First-principles data

According to harmonic transition-state theory on rev-vdW-DF2, the reaction CH3CH(a) → CH3C(a) + H(a) on IrSi(011), Si termination, b < a < c axis convention (remark: this method missed its lab check on barriers) has a decadic logarithm of the forward rate coefficient in s⁻¹ at 200 °C of 2.3, a decadic logarithm of the forward rate coefficient in s⁻¹ at 300 °C of 4.2, a decadic logarithm of the forward rate coefficient in s⁻¹ at 400 °C of 5.6 and a lg(k_rev/s⁻¹) at 300 °C, site-normalised, unit coverages of 7.2.
At the PBEsol level, wurtzite-structure Zn0.67Mg0.33O with 4.17% cation-site occupancy by hafnium and 4.17% charge-compensating metal-site vacancies (0 GPa, Zn28Mg16Hf2O48 quasirandom supercell, single configuration) (remark: the same calculation in r2SCAN+rVV10 missed its lab check) shows an ε∞ perpendicular to c of 3.96 and an ε∞ parallel to c of 4.10.
At the optB88-vdW//rev-vdW-DF2 level, the elementary step SiBrI2* → SiBrI* + I* over the silicon-terminated (021) facet of C49-phase TiSi2 (axis convention a < c < b) (remark: not checked against measurements; the surface itself rearranges; an adsorbate has partly split) shows a ΔE_rxn (species adsorbed separately) of -0.55 eV.
At the rev-vdW-DF2 level, the reaction CH3CHC* → CH2CHC* + H* on Rh(111) shows a length of the breaking C-H bond in the transition state of 1.55 angstrom, a magnitude of the imaginary vibrational wavenumber at the saddle point, slab kept rigid of 858 1/cm, a net QTAIM charge on the adsorbate in the transition state of -0.29 e and a change in forward activation energy on including zero-point energy of -0.14 eV.
At the r²SCAN+rVV10 level, wurtzite Al0.75Sc0.25N containing 33.3 at.% gallium relative to total cations (0 GPa, Al20Ga16Sc12N48 quasirandom supercell, single configuration) shows a crystal density of 4.287 g/cm3, an ω_eff,⊥ of the polar phonons (⊥ c) of 587 1/cm and an effective polar-mode frequency along the c-axis of 505 1/cm.
At the r²SCAN+rVV10//rev-vdW-DF2 level, surface-bound AlH2(acac) on Cu(111) (acac: acetylacetonate) (remark: the same calculation in rev-vdW-DF2 missed its lab check; some starts fell apart, so it may be short-lived) shows an energy of adsorption (negative = exothermic) of -1.91 eV and an energy of formation from Al(s), CH4(g), H2O(g) and H2(g) of 3.02 eV.
According to HISS, a Si dangling bond (backed by three N) with added Cl near the interface of SiO2 on Si3N4 (within non-crystalline Si3N4, 6.8 Å from interface no. 1) (remark: one site in one model; shallow levels aren't counted; a lower structure may be missing; the passivant doesn't stay bonded at the defect; the defect moves or rebonds away from this site) has a preferred charge state for a Fermi level at the valence band top of amorphous Si3N4 of 2 e and a stable charge state at the CBM of amorphous Si3N4 of 0.00 e.
At the a collision-limit estimate on ωB97M-V//PBE0-D3(BJ) level, the gas-phase reaction Ni(allyl)(hfac) → Ni(hfac) + allyl (hfac: hexafluoroacetylacetonato) (remark: not checked against measurements; unsure, as CCSD(T) disagrees) shows a log10(k∞,max/s⁻¹) at 200 °C of -6.3, a log10(k∞,max/s⁻¹) at 300 °C of -1.7 and a log10(k∞,max/s⁻¹) at 400 °C of 1.6.
At the rev-vdW-DF2//r²SCAN+rVV10 level, SiH3(NMe2) adsorbed on α-quartz SiO2(0001) with 9.7 geminal silanols per nm² (coverage 0.70 per nm², intact) (remark: the same calculation in r2SCAN+rVV10 missed its lab check) shows an adsorption energy, defined as E(adsorbate/surface) − E(surface) − E(free adsorbate) of -0.54 eV.
At the a mean-field microkinetic model on r²SCAN+rVV10//rev-vdW-DF2 (worse than guessing on published processes) level, AB-type thermal Ru ALD on Ru(0001) (A = Ru(EtPh)(chd), B = N2H4) (doses: 10 Pa for 2 s then 100 Pa for 10 s, with 5 s purges, PhEt: ethylbenzene, chd: 1,3-cyclohexadiene) (remark: this model missed its lab check; the model has no sink for the precursor's carbon, so any that stays limits growth; no growth of Ru, with solid C favoured; that may be false, as this functional puts deposition too far uphill) shows a net number of Ru atoms deposited per unit area per cycle at 100 °C of 0.00 atoms/nm², a net number of Ru atoms deposited per unit area per cycle at 200 °C of 0.00 atoms/nm², a net number of Ru atoms deposited per unit area per cycle at 300 °C of 0.00 atoms/nm² and a net number of Ru atoms deposited per unit area per cycle at 400 °C of 0.031 atoms/nm².
At the PBEsol on r²SCAN+rVV10 geometries level, a free-standing θ-Al2O3(100) slab (C2/m) with 8 cation layers (Miller indices referred to a 11.8 × 2.9 × 5.6 Å cell, clean surface) (remark: not checked against measurements) shows a surface energy (mean of both faces) of 0.73 J m⁻², an energy relative to the bulk α (corundum, R-3c) phase of 187.7 meV per cation, an energy of the crystal that it was cut from relative to the bulk α (corundum, R-3c) phase of 94.7 meV per cation and a magnitude of the vacuum potential step across the slab of 0.00 eV.
According to r²SCAN+rVV10, Y- and Nb-codoped o-HfO2 (Pca2₁), Y at 3.12% and Nb at 3.12% of the cation sublattice (0 GPa, Hf30YNbO64 quasirandom supercell, single configuration) (remark: not checked against measurements) has a calculated bandgap (counting any defect levels) of 3.53 eV.
According to ωB97M(2) with measured sublimation enthalpies and rev-vdW-DF2's formation energy of the solid, the reaction WOCl4(g) + 5/2 Si2H6(g) → WSi2(s) + 2 SiCl2(g) + SiO(g) + 15/2 H2(g) (remark: the same calculation in ωB97M-V missed its lab check) has a heat of reaction at 298 K (ΔH) of 0.31 eV.
At the PBE0-D3(BJ)//ωB97X-D3(BJ) level, the gas-phase dissociation Nb(NMe2)3 → Nb(NMe2)2 + NMe2 (remark: not checked against measurements) shows a 0 K bond dissociation energy of 3.25 eV.
According to r²SCAN+rVV10, Sc-substituted wurtzite GaN (25% of all cation sites) with substitution limited to every second c-plane cation layer (Ga36Sc12N48 cell at its equilibrium lattice parameters) has a Bader charge of Ga (average) of 1.65 e, a Bader charge of Sc (average) of 1.89 e and a Bader charge of N (average) of -1.71 e.
At the r2SCAN level, an extra Re atom in amorphous Ti42C17N41 (relaxed from the largest voids, mean over sites) (remark: this method missed its lab check; a learned potential made the glass; single hops understate the barrier to diffusion) shows a min Em (single hop) of 1.26 eV and a solution energy at the saddle point of the lowest-barrier hop, relative to bulk Re of 2.52 eV.
At the scalar-relativistic MP2 level, the krypton–technetium neutral-atom pair in isolation (ΔE = E_pair − ΣE_atom, lowest electronic state identified) (remark: not checked against measurements; less sure, as one determinant describes the pair poorly) shows a potential energy of interaction with the atoms 2 Å apart of 3.796 eV.
At the LAK on r²SCAN geometries level, an O atom (bonded to 3 In; 2.68 Å from the defect) at an O vacancy (charge 0; the missing O was bonded to 3 In and 1 Ga; nearest metals Ga at 1.6 Å, In at 1.9 Å, In at 2.4 Å, In at 2.5 Å and In at 3.7 Å) in amorphous In-Ga oxide (In:Ga = 3:1) (remark: such values missed their lab check; a learned potential made the glass) shows an oxygen-17 quadrupolar coupling C_Q of 2.97 MHz.
At the harmonic transition-state theory on rev-vdW-DF2 level, the Langmuir–Hinshelwood reaction between MoO(NH2)(OH)* and H* giving MoO(NH2)* and H2O* on Mo/N-terminated beta-Mo2N(001) (remark: this method missed its lab check on barriers; the saddle is only one stage's, and another may be higher; a much lower path may exist; DFT didn't follow the whole path) shows a lg(kf/s⁻¹) at 200 °C, site-normalised, unit coverages of -6.1, a lg(kf/s⁻¹) at 300 °C, site-normalised, unit coverages of -2.8, a lg(kf/s⁻¹) at 400 °C, site-normalised, unit coverages of -0.5 and a lg(k_rev/s⁻¹) at 300 °C, site-normalised, unit coverages of 3.5.
At the ωB97X-D3(BJ) level, gaseous InCl2(NiPr2) (name: dichloro(diisopropylamido)indium) shows an In–Cl interatomic distance (central atom to ligand) of 2.309 angstrom, a r(In-N) of 1.988 angstrom, a Cl–In–Cl valence angle of 110 deg, a min ∠Cl-In-N of 122 deg and a largest chlorine–indium–nitrogen bond angle of 129 deg.
At the r²SCAN+rVV10 level, brookite TiO2 with 2 Al for Ti and 2 Ta for Ti in 8 formula units (energetically preferred among sampled configurations, mechanically free, P1 structure) (remark: not checked against measurements; the brookite cell's phonons weren't tested) shows a smallest unit cell dimension of 5.124 angstrom, a length of the intermediate cell axis of 5.426 angstrom, a length of the longest cell axis of 9.155 angstrom, a formula-unit volume of 31.82 Å^3 and a maximum ionic displacement relative to the ideal sites of 0.15 angstrom.
According to PBEsol, a 5-atom Au cluster on bare TiN(100) (unreacted with the surface) (remark: the same calculation in r2SCAN+rVV10 missed its lab check; a larger cell may hold a lower, longer shape) has an energy of the heaped or upright form less the flat-lying form of 0.79 eV.
At the r2SCAN level, an O atom (neighbours Zn at 1.94 Å (which has 3 O), Zn at 1.96 Å (4 O), Zn at 1.97 Å (4 O), Zn at 2.06 Å (4 O); 3.21 Å from the defect) at an O vacancy (charge +1; the missing O was bonded to 4 Zn; nearest metals Zn at 1.8 Å, Zn at 2.0 Å, Zn at 2.2 Å, Zn at 2.7 Å and Zn at 3.6 Å) in amorphous gallium-zinc oxide (1:5 Ga:Zn) (remark: a learned potential made the glass; this form is never the stable one in HSE06) shows a s-like net spin within the atom's PAW radius of 0.004 electrons and a np↑ − np↓ within the atomic PAW sphere of 0.046 electrons.
According to ωB97M-V//ωB97X-D3(BJ), gaseous GaH2Et (name: ethyldihydridogallium) has a Ga 4p character of the excess-electron orbital in the relaxed anion of 74 %, a Ga 4s character of the excess-electron orbital in the relaxed anion of 11 %, a H 1s character of the excess-electron orbital in the relaxed anion of 7 %, a share of the attached electron's orbital in the relaxed anion not accounted for by the isolated atoms' occupied shells of 4 % and an excess-electron orbital RMS radius (optimised anion) of 2.2 angstrom.
According to optB88-vdW//rev-vdW-DF2, cyclo[CH(SiI)CHCHCHCH]* -> cyclo[CH(Si)CHCHCHCH]* + I* on Si-terminated Mo3Si(110) (remark: not checked against measurements) has a ΔE_rxn (species adsorbed separately) of 0.00 eV.
According to rev-vdW-DF2//r²SCAN+rVV10, the reaction Mo(NtBu)2(NMe2)2 → Mo(NtBu)2(NMe2)* + NMe2* (Mo(NtBu)2(NMe2)2 = bis(tert-butylimido)bis(dimethylamido)molybdenum) on bare Pt(111) (1.07 nm² cell) (remark: not checked against measurements; its electronic state is in doubt) has a ΔEr for forming the adsorbed products from the non-interacting reactants, with the surface annealed of -3.13 eV.
According to rev-vdW-DF2//r²SCAN+rVV10, the etch step (*Si)3Si• + CH2F2(g) → (*Si)3SiF + CH2F(g) (the dangling bond taking F from CH2F2) on Si(111):F with one F per top Si (simulation cell with a 1.15 nm² cross-section parallel to the surface) (remark: r2SCAN+rVV10 missed its lab check on barriers; its electronic state is in doubt; semilocal DFT tends to lower or remove radicals' barriers) has an activation barrier relative to the adsorbed state of 0.53 eV, an ETS − E_separated reactants of 0.31 eV, a barrier for the reverse step, starting from the adsorbed products of 0.88 eV and a max_(i<j) (Ej − Ei) along the reaction path, including desorption of 0.53 eV.
At the r2SCAN level, an In atom (bonded to 6 O; to 5 O without the defect; 3.87 Å from the defect) at interstitial H (charge -1; as H on metal; nearest metals Zn at 1.6 Å, In at 2.1 Å, Zn at 2.5 Å, Ga at 2.5 Å and Zn at 3.2 Å) in amorphous In-Ga-Zn-O (In:Ga:Zn = 2:1:2) (remark: not checked against measurements; a learned potential made the glass; usually not the lowest form at this charge; includes a lasting rearrangement of the glass; without the cell's charged background, about 0.2 eV higher per unit of positive charge; with the core hole its sign may differ) shows an initial-state In 1s core-level binding energy shift relative to the In average in the defect-free film of -0.24 eV and a defect-induced initial-state shift in the In 1s binding energy of the same atom of -0.07 eV.
According to ωB97M-V/C-PCM//B3LYP-D4, the aqueous reaction of H3PO4 with Sn(OH)3-NHSn(OH)3 (a model cluster for the oxidised surface of tin nitride) that breaks the Sn–N bond (3 extra explicit H2O, [etchant] = 1 M, incoming ligand coordinates to the metal first) (remark: this method missed its lab check; includes the metal's uptake of water; the metal may hold too few waters; forms with a further bridge, which can be much lower, were left out) has a G(reactant complex) − G(separated reactants) at 25 °C of -45.7 kJ/mol, an activation free energy from the separated reactants to the first transition state (Sn–O bond formation) at 25 °C of -41.8 kJ/mol, a free energy at 25 °C of the intermediate with the bond unbroken and a new non-aqua ligand on the metal centre, relative to the isolated reactants of -119.1 kJ/mol and a relative Gibbs energy of the post-reaction complex (25 °C, separated reactants as zero) of -60.6 kJ/mol.
According to transition-state theory on optB88-vdW//r²SCAN+rVV10, the reaction triazole → C2H2N3* + H* (by C-H scission; triazole = 1,2,4-triazole) on clean Mo(110) (in-plane cell area 1.12 nm², pressure of the gas 10 Pa) (remark: r2SCAN+rVV10 missed its lab check on sticking probabilities; with estimated vibrations) has a log10 of the net turnover frequency in s⁻¹ at 150 °C, neglecting competing reactions of 4.3, a log10 of the net turnover frequency in s⁻¹ at 250 °C, neglecting competing reactions of 4.4, a log10 of the net turnover frequency in s⁻¹ at 350 °C, neglecting competing reactions of 4.4 and a log10 of the net turnover frequency in s⁻¹ at 450 °C, neglecting competing reactions of 4.4.
According to PBE0-D3(BJ) on r²SCAN+rVV10 geometries, the reaction Si-O + NH3 → Si-NH2 + H-O of one molecule with one Si-O bond in B- and P-doped silica glass with B:P:Si = 3:2:14 (simulated as Si28B6P4O75) (for one representative 1.61 Å Si–O bond, attacked Si coordinated by 4 O, leaving O by 2 Si, Si–O–Si angle 139°) (remark: the same calculation in r2SCAN+rVV10 missed its lab check on reaction energies; the glass is a bond-switching model; other bonds change too) has an E(product) − E(empty glass) − E(free molecule) of 0.73 eV.
According to optB88-vdW//rev-vdW-DF2, Al(CH3) adsorbed on Al-terminated γ-TiAl(110) (remark: the same calculation in rev-vdW-DF2 missed its lab check) has a formation energy referenced to solid Al and gas-phase CH4 and H2 of -0.35 eV.